DFT results

amorphous In-Ga oxide (In:Ga = 1:5), Ga atom (with a share of the trapped electrons; neighbours O at 1.87, 1.91 and 1.96 Å; nearest metal Ga at 2.66 Å; 1.73 Å from the defect) at an O vacancy (charge 0; the missing O was bonded to 1 In and 2 Ga; nearest metals Ga at 1.5 Å, Ga at 1.7 Å, In at 2.2 Å, Ga at 3.5 Å and Ga at 3.6 Å); r2SCAN (remark: such values missed their lab check; a learned potential made the glass); C_Q(⁷¹Ga): 20.0 MHz; quadrupolar asymmetry: 0.42
Ga2O3 in the amorphous phase, Ga atom (with a share of the trapped electrons; neighbours O at 1.85, 1.88 and 1.92 Å; nearest metal Ga at 2.42 Å; 2.95 Å from the defect) at interstitial H (charge -1; as a hydroxyl; nearest metals Ga at 2.4 Å, Ga at 2.5 Å, Ga at 2.8 Å, Ga at 3.0 Å and Ga at 3.0 Å); r2SCAN (remark: such values missed their lab check; a learned potential made the glass; metals trap two of the electrons; includes a lasting rearrangement of the glass; the sign means little, as η is near 1); C_Q(⁷¹Ga): -20.7 MHz; quadrupolar asymmetry: 0.94
amorphous Ga-Zn oxide (Ga:Zn = 2:1), Ga atom (bonded to 4 O; 3.98 Å from the defect) at interstitial H (charge +1; as a hydroxyl; nearest metals Zn at 2.3 Å, Ga at 2.4 Å, Zn at 2.8 Å, Ga at 3.0 Å and Ga at 3.1 Å); LAK on r2SCAN geometries (remark: such values missed their lab check; a learned potential made the glass); C_Q(⁷¹Ga): 14.9 MHz
amorphous Ga-Zn oxide (Ga:Zn = 5:1), Ga atom (bonded to 5 O at 1.87 to 2.00 Å), defect-free, quenched sample 4; HSE06 on r2SCAN geometries (remark: such values missed their lab check; a learned potential made the glass; the sign means little, as η is near 1); C_Q(⁷¹Ga): -7.6 MHz